NaLiBaSnO4 [I-4] was studied in SCAN+rVV10, where its direction-averaged hole mass mh (harmonic mean) equals 2.023 m_0.

Sr2Al7GaS14 [P1] was studied in r²SCAN (remark: doubtful), where its direction-averaged hole mass mh (harmonic mean) equals 1.081 m_0.